Relaxed structures from a DFT study of Sn at the coincidence interface of Ru(0001) with N-terminated TiN(111)

They can include metastable forms and reference structures, such as a clean host or a free molecule. Learned potentials proposed many of the starting structures, and made any amorphous part.

A slab (N52Ru96SnTi39), relaxed in r2SCAN with the first 42 atoms held:
188
Lattice="10.8172 0 0 -5.4086 9.368 0 0 0 32.32" pbc="T T F"
Ti 9.144 0.447 12.426
Ti 2.055 4.119 12.426
Ti -0.004 6.265 12.419
Ti 2.906 6.959 12.419
Ti -2.037 8.423 12.426
Ti 0.85 9.132 12.419
Ti 4.148 1.972 12.506
Ti 7.049 2.635 12.461
Ti -0.861 3.333 12.506
Ti 4.997 4.84 12.461
Ti -2.885 5.514 12.461
Ti 5.874 7.683 12.506
Ti 1.251 1.207 12.551
N 6.66 4.33 13.327
N 5.814 1.442 13.391
N 8.689 2.129 13.389
N 3.739 3.672 13.389
N -1.234 5.041 13.391
N 4.582 6.506 13.391
N -3.267 7.187 13.389
N 2.965 0.698 13.546
N 0.834 2.946 13.546
N 1.654 5.78 13.539
N -0.399 7.939 13.539
N 2.498 8.637 13.539
N 5.362 9.345 13.546
Ru 1.289 4.349 15.199
Ru -1.455 8.971 15.199
Ru 3.919 9.037 15.199
Ru 2.671 1.917 15.264
Ru 5.382 1.933 15.306
Ru 8.087 2.047 15.318
Ru -0.074 2.081 15.264
Ru 3.969 4.234 15.318
Ru 6.66 4.33 15.319
Ru -1.444 4.422 15.306
Ru 2.573 6.64 15.287
Ru 5.222 6.634 15.306
Ru -2.895 6.707 15.318
Ru -0.114 6.713 15.287
Ru -4.252 8.99 15.264
Ru 1.293 9.004 15.287
Sn 1.251 7.452 4.886
N 10.813 0 6.504
N 2.924 0.724 6.504
N 5.827 1.435 6.488
N 8.731 2.155 6.495
N 0.833 2.898 6.504
N 3.741 3.623 6.495
N 6.659 4.33 6.493
N -1.235 5.056 6.488
N 1.644 5.861 6.452
N 4.569 6.498 6.488
N -3.311 7.211 6.495
N -0.324 7.907 6.452
N 2.432 8.588 6.452
Ti 4.579 0.248 7.263
Ti 7.482 0.967 7.258
Ti -0.416 1.688 7.274
Ti 2.501 2.41 7.274
Ti 5.407 3.135 7.263
Ti 8.32 3.842 7.263
Ti 0.417 4.569 7.263
Ti 3.336 5.298 7.258
Ti 6.251 6.011 7.263
Ti -1.657 6.723 7.258
Ti 4.165 8.172 7.263
Ti -3.741 8.891 7.274
Ti 1.251 7.452 7.637
N 9.15 0.475 8.775
N 1.251 1.207 8.797
N 4.155 1.927 8.774
N 7.085 2.651 8.764
N -0.825 3.362 8.774
N 2.076 4.1 8.775
N 4.993 4.801 8.764
N -2.916 5.537 8.764
N -0.002 6.247 8.78
N 2.921 6.97 8.78
N 5.831 7.7 8.774
N -2.065 8.414 8.775
N 0.834 9.14 8.78
Ti 0.012 0.006 9.945
Ti 2.91 0.735 9.945
Ti 5.822 1.405 9.926
Ti 8.743 2.175 9.913
Ti 0.83 2.88 9.945
Ti 3.752 3.603 9.914
Ti 6.66 4.33 9.891
Ti -1.206 5.067 9.926
Ti 4.545 6.518 9.927
Ti -3.334 7.212 9.914
Ti 1.676 5.75 9.96
Ti -0.436 7.936 9.96
Ti 2.512 8.671 9.961
N 7.494 0.974 11.135
N 5.403 3.137 11.103
N 8.321 3.838 11.103
N 3.336 5.285 11.135
N 6.255 6.014 11.104
N -1.668 6.73 11.134
N 4.573 0.253 11.153
N -0.403 1.691 11.17
N 2.497 2.397 11.17
N 0.415 4.561 11.152
N 1.251 7.452 11.157
N 4.172 8.175 11.152
N -3.75 8.901 11.17
Ru -0.104 0.438 17.336
Ru 2.595 0.418 17.336
Ru 5.295 0.414 17.346
Ru 8.017 0.43 17.335
Ru 1.262 2.765 17.336
Ru -0.084 5.107 17.346
Ru 2.603 5.104 17.335
Ru -1.459 7.456 17.335
Ru 1.251 7.453 17.333
Ru 3.95 7.47 17.346
Ru -1.436 2.776 17.364
Ru 3.952 2.75 17.364
Ru 6.665 2.775 17.372
Ru -2.813 5.112 17.373
Ru 5.31 5.103 17.372
Ru -4.172 7.464 17.364
Ru -0.094 1.992 19.49
Ru 2.606 1.98 19.49
Ru 5.316 1.984 19.483
Ru 8.017 1.994 19.483
Ru -1.452 4.337 19.483
Ru 1.259 4.327 19.471
Ru 3.96 4.323 19.484
Ru 6.661 4.33 19.494
Ru -2.811 6.672 19.484
Ru -0.103 6.671 19.465
Ru 2.606 6.669 19.465
Ru 5.302 6.668 19.483
Ru -4.163 9.015 19.49
Ru -1.457 9.009 19.471
Ru 1.254 9.016 19.465
Ru 3.956 9.021 19.471
Ru -0.102 0.427 21.639
Ru 2.605 0.427 21.639
Ru 5.309 0.424 21.636
Ru 8.013 0.424 21.631
Ru -1.45 2.769 21.633
Ru 1.252 2.771 21.639
Ru 3.955 2.768 21.633
Ru 6.661 2.768 21.638
Ru -2.803 5.114 21.638
Ru -0.098 5.114 21.636
Ru 2.601 5.113 21.631
Ru 5.306 5.112 21.638
Ru -4.158 7.456 21.634
Ru -1.449 7.456 21.632
Ru 1.252 7.454 21.625
Ru 3.953 7.455 21.635
Ru -0.101 1.988 23.77
Ru 2.603 1.989 23.77
Ru 5.307 1.988 23.767
Ru 8.013 1.988 23.767
Ru -1.452 4.331 23.767
Ru 1.251 4.331 23.765
Ru 3.954 4.33 23.767
Ru 6.66 4.331 23.769
Ru -2.805 6.674 23.767
Ru -0.101 6.674 23.766
Ru 2.603 6.672 23.766
Ru 5.307 6.673 23.767
Ru -4.157 9.015 23.77
Ru -1.453 9.015 23.765
Ru 1.252 9.014 23.766
Ru 3.955 9.015 23.765
Ru -0.099 0.428 25.816
Ru 2.604 0.429 25.815
Ru 5.311 0.426 25.812
Ru 8.013 0.426 25.813
Ru -1.451 2.77 25.812
Ru 1.251 2.769 25.815
Ru 3.957 2.769 25.812
Ru 6.661 2.768 25.811
Ru -2.803 5.113 25.811
Ru -0.099 5.115 25.813
Ru 2.603 5.113 25.812
Ru 5.307 5.112 25.811
Ru -4.157 7.454 25.812
Ru -1.451 7.455 25.813
Ru 1.252 7.454 25.811
Ru 3.953 7.453 25.813

A slab (N52Ru95SnTi39), relaxed in r2SCAN with the first 42 atoms held:
187
Lattice="10.8172 0 0 -5.4086 9.368 0 0 0 32.32" pbc="T T F"
Ti 9.144 0.447 12.426
Ti 2.055 4.119 12.426
Ti -0.004 6.265 12.419
Ti 2.906 6.959 12.419
Ti -2.037 8.423 12.426
Ti 0.85 9.132 12.419
Ti 4.148 1.972 12.506
Ti 7.049 2.635 12.461
Ti -0.861 3.333 12.506
Ti 4.997 4.84 12.461
Ti -2.885 5.514 12.461
Ti 5.874 7.683 12.506
Ti 1.251 1.207 12.551
N 6.66 4.33 13.327
N 5.814 1.442 13.391
N 8.689 2.129 13.389
N 3.739 3.672 13.389
N -1.234 5.041 13.391
N 4.582 6.506 13.391
N -3.267 7.187 13.389
N 2.965 0.698 13.546
N 0.834 2.946 13.546
N 1.654 5.78 13.539
N -0.399 7.939 13.539
N 2.498 8.637 13.539
N 5.362 9.345 13.546
Ru 1.289 4.349 15.199
Ru -1.455 8.971 15.199
Ru 3.919 9.037 15.199
Ru 2.671 1.917 15.264
Ru 5.382 1.933 15.306
Ru 8.087 2.047 15.318
Ru -0.074 2.081 15.264
Ru 3.969 4.234 15.318
Ru 6.66 4.33 15.319
Ru -1.444 4.422 15.306
Ru 2.573 6.64 15.287
Ru 5.222 6.634 15.306
Ru -2.895 6.707 15.318
Ru -0.114 6.713 15.287
Ru -4.252 8.99 15.264
Ru 1.293 9.004 15.287
N 0.007 0.008 6.517
N 2.911 0.729 6.517
N 5.824 1.448 6.505
N 8.743 2.166 6.507
N 0.835 2.884 6.517
N 3.744 3.607 6.507
N 6.659 4.33 6.499
N -1.245 5.048 6.505
N 1.667 5.767 6.502
N 4.581 6.494 6.505
N -3.325 7.216 6.507
N -0.417 7.935 6.502
N 2.502 8.655 6.503
Ti 1.251 7.452 7.243
Ti 4.575 0.246 7.26
Ti 7.489 0.969 7.253
Ti -0.415 1.687 7.272
Ti 2.5 2.409 7.272
Ti 5.41 3.131 7.252
Ti 8.322 3.848 7.252
Ti 0.421 4.567 7.26
Ti 3.334 5.292 7.253
Ti 6.246 6.011 7.252
Ti -1.662 6.728 7.253
Ti 4.165 8.177 7.26
Ti -3.741 8.893 7.272
N 9.162 0.487 8.803
N 1.251 1.207 8.825
N 4.157 1.929 8.804
N 7.078 2.651 8.793
N -0.827 3.363 8.804
N 2.08 4.084 8.803
N 4.997 4.807 8.793
N -2.913 5.531 8.793
N 0.001 6.249 8.787
N 2.918 6.972 8.787
N 5.832 7.698 8.804
N -2.081 8.418 8.803
N 0.834 9.137 8.787
Ti 0.008 0.006 9.946
Ti 2.912 0.731 9.946
Ti 5.809 1.436 9.916
Ti 8.736 2.157 9.917
Ti 0.832 2.884 9.945
Ti 3.739 3.617 9.917
Ti 6.66 4.33 9.888
Ti -1.226 5.04 9.915
Ti 1.672 5.783 9.905
Ti 4.579 6.513 9.916
Ti -3.315 7.215 9.917
Ti -0.405 7.922 9.905
Ti 2.485 8.652 9.904
N 4.577 0.24 11.143
N 7.492 0.962 11.126
N 5.406 3.124 11.11
N 8.33 3.848 11.11
N 0.425 4.572 11.142
N 3.327 5.293 11.126
N 6.242 6.018 11.11
N -1.657 6.735 11.126
N 1.251 7.452 11.138
N 4.159 8.178 11.142
N -0.404 1.688 11.176
N 2.495 2.4 11.176
N -3.747 8.902 11.177
Ru -0.105 0.44 17.335
Ru 2.594 0.418 17.338
Ru 5.295 0.416 17.345
Ru 8.016 0.43 17.35
Ru 1.26 2.765 17.338
Ru -0.084 5.107 17.347
Ru 2.602 5.106 17.338
Ru -1.461 7.456 17.334
Ru 1.251 7.451 17.332
Ru 3.947 7.466 17.346
Ru 3.954 2.749 17.366
Ru -1.434 2.776 17.362
Ru 6.663 2.775 17.372
Ru -2.814 5.113 17.371
Ru 5.309 5.103 17.373
Ru -4.173 7.464 17.363
Ru -0.096 1.992 19.503
Ru 2.605 1.981 19.492
Ru 5.315 1.983 19.496
Ru 8.016 1.993 19.481
Ru -1.452 4.338 19.482
Ru 1.257 4.327 19.474
Ru 3.958 4.321 19.486
Ru 6.658 4.33 19.492
Ru -2.813 6.672 19.486
Ru -0.103 6.67 19.464
Ru 2.605 6.67 19.48
Ru 5.3 6.666 19.482
Ru -4.164 9.016 19.489
Ru -1.459 9.01 19.47
Ru 1.253 9.015 19.464
Ru 3.956 9.02 19.468
Ru -0.103 0.428 21.636
Ru 2.604 0.426 21.636
Ru 5.308 0.424 21.633
Ru 8.012 0.424 21.646
Ru -1.452 2.769 21.629
Ru 1.246 2.768 21.645
Ru 3.958 2.764 21.64
Ru 6.66 2.767 21.635
Ru -2.805 5.112 21.637
Ru -0.1 5.114 21.633
Ru 2.599 5.118 21.638
Ru 5.305 5.111 21.633
Ru -4.159 7.454 21.633
Ru -1.451 7.455 21.63
Ru 1.25 7.454 21.624
Ru 3.952 7.455 21.633
Ru 8.014 1.982 23.742
Ru 1.255 9.016 23.741
Ru 3.949 9.017 23.74
Ru -0.107 1.985 23.784
Ru 2.601 1.99 23.766
Ru 5.311 1.985 23.783
Ru -1.453 4.331 23.763
Ru 1.251 4.328 23.763
Ru 3.95 4.328 23.763
Ru 6.655 4.332 23.765
Ru -2.807 6.674 23.767
Ru -0.103 6.671 23.762
Ru 2.601 6.677 23.78
Ru 5.306 6.669 23.763
Ru -4.157 9.014 23.764
Ru -1.457 9.014 23.762
Ru -0.022 0.425 25.836
Ru 2.603 0.436 25.807
Ru 5.226 0.424 25.834
Ru -1.414 2.84 25.833
Ru 1.233 2.76 25.822
Ru 3.968 2.759 25.817
Ru 6.62 2.839 25.833
Ru -2.806 5.103 25.805
Ru -0.093 5.109 25.804
Ru 2.599 5.129 25.818
Ru 5.299 5.106 25.804
Ru 1.207 7.384 25.832
Ru 3.99 7.383 25.834
Ru -4.17 7.457 25.806
Ru -1.445 7.458 25.807
Sn 8.009 0.427 26.272

A slab (N52Ru95SnTi39), relaxed in r2SCAN with the first 42 atoms held:
187
Lattice="10.8172 0 0 -5.4086 9.368 0 0 0 32.32" pbc="T T F"
Ti 9.144 0.447 12.426
Ti 2.055 4.119 12.426
Ti -0.004 6.265 12.419
Ti 2.906 6.959 12.419
Ti -2.037 8.423 12.426
Ti 0.85 9.132 12.419
Ti 4.148 1.972 12.506
Ti 7.049 2.635 12.461
Ti -0.861 3.333 12.506
Ti 4.997 4.84 12.461
Ti -2.885 5.514 12.461
Ti 5.874 7.683 12.506
Ti 1.251 1.207 12.551
N 6.66 4.33 13.327
N 5.814 1.442 13.391
N 8.689 2.129 13.389
N 3.739 3.672 13.389
N -1.234 5.041 13.391
N 4.582 6.506 13.391
N -3.267 7.187 13.389
N 2.965 0.698 13.546
N 0.834 2.946 13.546
N 1.654 5.78 13.539
N -0.399 7.939 13.539
N 2.498 8.637 13.539
N 5.362 9.345 13.546
Ru 1.289 4.349 15.199
Ru -1.455 8.971 15.199
Ru 3.919 9.037 15.199
Ru 2.671 1.917 15.264
Ru 5.382 1.933 15.306
Ru 8.087 2.047 15.318
Ru -0.074 2.081 15.264
Ru 3.969 4.234 15.318
Ru 6.66 4.33 15.319
Ru -1.444 4.422 15.306
Ru 2.573 6.64 15.287
Ru 5.222 6.634 15.306
Ru -2.895 6.707 15.318
Ru -0.114 6.713 15.287
Ru -4.252 8.99 15.264
Ru 1.293 9.004 15.287
N 0.007 0.008 6.517
N 2.911 0.729 6.517
N 5.824 1.448 6.505
N 8.743 2.166 6.507
N 0.835 2.884 6.516
N 3.744 3.607 6.507
N 6.659 4.33 6.498
N -1.245 5.047 6.505
N 1.667 5.767 6.502
N 4.581 6.494 6.505
N -3.326 7.216 6.507
N -0.417 7.935 6.502
N 2.502 8.655 6.502
Ti 1.251 7.452 7.243
Ti 4.575 0.246 7.26
Ti 7.489 0.969 7.253
Ti -0.415 1.687 7.271
Ti 2.5 2.409 7.272
Ti 5.41 3.131 7.252
Ti 8.322 3.848 7.252
Ti 0.421 4.567 7.26
Ti 3.334 5.292 7.253
Ti 6.246 6.011 7.252
Ti -1.662 6.728 7.252
Ti 4.165 8.176 7.26
Ti -3.741 8.892 7.271
N 9.162 0.487 8.802
N 1.251 1.207 8.825
N 4.157 1.929 8.804
N 7.078 2.651 8.793
N -0.827 3.363 8.804
N 2.08 4.084 8.802
N 4.997 4.807 8.793
N -2.913 5.531 8.793
N 0.001 6.249 8.787
N 2.918 6.971 8.787
N 5.832 7.698 8.804
N -2.081 8.418 8.802
N 0.834 9.137 8.787
Ti 0.008 0.006 9.945
Ti 2.913 0.731 9.945
Ti 5.809 1.436 9.916
Ti 8.736 2.157 9.917
Ti 0.832 2.884 9.945
Ti 3.739 3.617 9.917
Ti 6.659 4.33 9.888
Ti -1.227 5.04 9.916
Ti 1.672 5.783 9.904
Ti 4.578 6.513 9.916
Ti -3.315 7.215 9.916
Ti -0.405 7.922 9.904
Ti 2.486 8.652 9.905
N 4.577 0.24 11.142
N 7.492 0.962 11.126
N 5.406 3.124 11.11
N 8.33 3.847 11.11
N 0.425 4.571 11.142
N 3.326 5.293 11.126
N 6.242 6.018 11.11
N -1.657 6.735 11.126
N 1.251 7.452 11.138
N 4.159 8.178 11.142
N -0.404 1.688 11.176
N 2.495 2.399 11.176
N -3.747 8.902 11.176
Ru -0.102 0.438 17.339
Ru 2.596 0.42 17.339
Ru 5.296 0.414 17.344
Ru 8.019 0.429 17.334
Ru 1.262 2.765 17.338
Ru -0.081 5.107 17.344
Ru 2.603 5.104 17.334
Ru -1.458 7.458 17.334
Ru 1.252 7.453 17.335
Ru 3.95 7.471 17.344
Ru -1.434 2.774 17.371
Ru 3.952 2.752 17.371
Ru 6.665 2.777 17.378
Ru -2.813 5.111 17.378
Ru 5.313 5.104 17.378
Ru -4.17 7.466 17.371
Ru -0.092 1.993 19.498
Ru 2.607 1.981 19.498
Ru 5.311 1.977 19.478
Ru 8.025 1.987 19.477
Ru -1.44 4.336 19.478
Ru 1.261 4.328 19.471
Ru 3.953 4.323 19.477
Ru 6.663 4.331 19.521
Ru -2.805 6.681 19.478
Ru -0.098 6.674 19.465
Ru 2.606 6.671 19.465
Ru 5.301 6.678 19.478
Ru -4.16 9.017 19.497
Ru -1.454 9.01 19.472
Ru 1.256 9.015 19.465
Ru 3.958 9.021 19.471
Ru -0.098 0.427 21.645
Ru 2.608 0.429 21.644
Ru 5.311 0.424 21.637
Ru 8.017 0.424 21.632
Ru 6.665 2.738 21.59
Ru -1.45 2.773 21.633
Ru 1.256 2.772 21.644
Ru 3.96 2.77 21.632
Ru -2.773 5.131 21.59
Ru -0.093 5.115 21.637
Ru 2.602 5.115 21.632
Ru 5.282 5.128 21.589
Ru -4.154 7.454 21.633
Ru -1.446 7.458 21.632
Ru 1.255 7.455 21.641
Ru 3.955 7.458 21.637
Ru 5.278 1.944 23.788
Ru 8.05 1.944 23.79
Ru -0.099 1.992 23.779
Ru 2.611 1.992 23.78
Ru -1.391 4.327 23.79
Ru 1.256 4.34 23.78
Ru 3.903 4.326 23.788
Sn 6.664 4.332 23.815
Ru -2.778 6.727 23.789
Ru -0.104 6.671 23.782
Ru 2.614 6.669 23.782
Ru 5.289 6.727 23.789
Ru -4.153 9.013 23.78
Ru -1.442 9.012 23.781
Ru 1.257 9.025 23.782
Ru 3.954 9.014 23.781
Ru -0.079 0.438 25.833
Ru 2.594 0.439 25.834
Ru 5.323 0.439 25.842
Ru 8.012 0.436 25.842
Ru -1.431 2.764 25.824
Ru 1.257 2.754 25.833
Ru 3.944 2.761 25.824
Ru -0.105 5.117 25.842
Ru 2.62 5.115 25.842
Ru -1.45 7.446 25.843
Ru 3.965 7.445 25.842
Ru -4.154 7.475 25.825
Ru 1.257 7.456 25.819
Ru 6.664 2.667 25.917
Ru -2.707 5.166 25.917
Ru 5.224 5.165 25.917
